Compound  Symmetry  Case  Theory  Remark  CBM effective mass [m_e]
Sr3AsClBr2  P4/mmm  -0.5% biaxial strain parallel to (001)  LAK  -  0.42
GaBiTa2O8  Cm  -  TASK  doubtful  3.67
C20H16  P-1  under 4.5 GPa pressure  HSE06+D3  doubtful  2.98
C4H9NO4Se  Pc  under 1 GPa pressure  rVV10  doubtful  1.97
ZrGeO4  Cmmm  -  LDA (VWN)  -  0.36
CsCdInCl6  P312  -  GGA-PBEsol  -  0.64
Cs2AgIrCl6  Fm-3m  -  HSE06 hybrid DFT  -  0.39
rhombohedral LaGaO3  -  shear strain of +1.8% between the [0001] and [1-100] directions  WC  -  0.51